DFT results

MS2 predicts that TiNbVN3 [P-6m2] (P-6m2 order with 0% unlike pairs) (remark: doubtful: it includes the strain energy of another functional's geometry) has an energy relative to the ordered P3m1 structure of 5.058 meV per atom.
revPBE predicts that MgNiO$_{2}$ [P$\bar{3}$m1] (remark: doubtful: it includes the strain energy of another functional's geometry) has an energy relative to the ordered P3m1 structure of 20.96 meV per atom.
SevenNet-l3i5+D3(BJ) (machine-learned potential) predicts that W2SSe3 [P-3m1] (P-3m1 order with 5% unlike pairs) has an energy relative to the ordered P3m1 structure of 1.657 meV per atom.
LDA gives AlSb2PTe5 [P-3m1] (P-3m1 order with 33% unlike pairs) (remark: doubtful: it includes the strain energy of another functional's geometry) an energy relative to the ordered P3m1 structure of -0.065 meV per atom.
MACE-MPA-0+D3(BJ) (machine-learned potential) predicts that ordered WS$_{1.5}$Se$_{0.5}$ [P$\bar{6}$m2] (ordered, space group P$\bar{6}$m2, 20% unlike pairs) has an energy relative to the ordered P3m1 structure of 1.306 meV per atom.
r²SCAN+rVV10 gives Hf$_{3}$TiAl$_{2}$C$_{2}$ [P$\bar{3}$m1] (ordered, space group P$\bar{3}$m1, 17% unlike pairs) (remark: doubtful: it includes the strain energy of another functional's geometry) an energy relative to the ordered P3m1 structure of 0.089 meV per atom.
LDA gives ordered SnS$_{0.5}$Se$_{1.5}$ [P$\bar{3}$m1] (ordered, space group P$\bar{3}$m1, 12% unlike pairs) (remark: doubtful: it includes the strain energy of another functional's geometry) an energy relative to the ordered P3m1 structure of 0.069 meV per atom.
GGA-PBEsol gives ordered Al$_{0.5}$Ga$_{0.5}$As [P1] an energy relative to the ordered P3m1 structure of 0.510 meV per atom.
GGA-PBE predicts that HfZrVN3 [P-3m1] (P-3m1 order with 0% unlike pairs) (remark: doubtful) has an energy relative to the ordered P3m1 structure of 2.972 meV per atom.
PBE0 gives NaAgCl2 [R-3m] (remark: doubtful: it includes the strain energy of another functional's geometry) an energy relative to the ordered P3m1 structure of 0.869 meV per atom.
optB88-vdW predicts that ordered ZrS$_{0.5}$Se$_{1.5}$ [P$\bar{3}$m1] (ordered, space group P$\bar{3}$m1, 25% unlike pairs) (remark: doubtful: it includes the strain energy of another functional's geometry) has an energy relative to the ordered P3m1 structure of -0.002 meV per atom.
GGA-PBEsol gives Ge$_{2}$InSbTe$_{5}$ [P$\bar{3}$m1] (ordered, space group P$\bar{3}$m1, 33% unlike pairs) (remark: doubtful: it includes the strain energy of another functional's geometry) an energy relative to the ordered P3m1 structure of 1.647 meV per atom.